Calculated properties

Formula & Symmetry & Case & Method & Remark & Formation energy [eV/atom] & expt. \\
\hline
Ge2Si & Cmcm, No. 63 & - & PET-OMat-S (machine-learned potential) & - & 0.0 & - \\
V2N & I41/amd & - & PBEsol & - & -1.0 & V2N (P-31m): formation enthalpy = -264.5 kJ/mol (298 K) \\
Mn4Sb3As & P-6m2, No. 187 & - & r2SCAN & doubtful: it includes the strain energy of another functional's geometry & -0.3 & - \\
Y4As2Se3 & P-6m2, No. 187 & - & LDA & - & -1.4 & - \\
WO3 & R-3c, No. 167 & - & LDA & doubtful: it includes the strain energy of another functional's geometry & -2.5 & WO3 (monoclinic, P21/c): formation enthalpy = -842.7 kJ/mol, or -2.184 eV/atom (298 K) \\
Zr2S2SeTe & Pm, No. 6 & two-dimensional structure, 1 layer & PBE+D3(BJ) & - & -1.3 & - \\
HfZr2N3 & P-3m1, No. 164 & - & PBE & doubtful: it includes the strain energy of another functional's geometry & -1.7 & - \\
Nb2W2S5TeSe2 & Pm, No. 6 & - & r²SCAN+D3(BJ) & - & -0.9 & - \\
ZnCdSi2Bi4 & I-4, No. 82 & - & r2SCAN & - & 0.2 & - \\
NbVB4 & Immm & - & r2SCAN & doubtful: it includes the strain energy of another functional's geometry & -0.7 & - \\
In4AlPAs4 & Imm2, No. 44 & - & PBEsol & - & -0.2 & - \\
Cd4Zn4Se3Te5 & Pm, No. 6 & - & PBE & doubtful: it includes the strain energy of another functional's geometry & -0.5 & - \\
HfSn3C4 & P-43m & - & PBE & - & 0.5 & - \\
HgZnSnS4 & I-4, No. 82 & - & PET-OMAD-S (machine-learned potential) & - & -0.4 & - \\
WMoSSe3 & Pmn21 & - & r²SCAN+D3(BJ) & - & -0.8 & - \\
Ga3Al2BAsSb5 & Cm & - & PBE+D3 & doubtful: it includes the strain energy of another functional's geometry & 0.0 & - \\
monoclinic AlNbO4 & - & - & PBEsol & - & -3.0 & - \\
GeSc2Se2Te2 & Imm2 & - & optB88-vdW & doubtful: it includes the strain energy of another functional's geometry & -1.0 & - \\
InGa2Sb3 & Imm2 & - & PET-MAD-S 1.6 (machine-learned potential) & - & -0.2 & - \\
K4Na2Al2As3P & Cm, No. 8 & - & PBE & - & -0.6 & - \\
Ga2InAsSb2 & I-4m2, No. 119 & - & PBE+D3(BJ) & doubtful: it includes the strain energy of another functional's geometry & 0.0 & - \\
Fe2Si & P-3m1, No. 164 & - & SevenNet-0 (machine-learned potential) & - & -0.4 & Fe2Si (phase not stated): formation enthalpy = -77.9 kJ/mol \\
InAlPAs & R3m & - & PET-OMat-S+D3(BJ) (machine-learned potential) & - & -0.3 & - \\
SnSi2CGe2 & Imm2 & - & PBE & - & 0.4 & - \\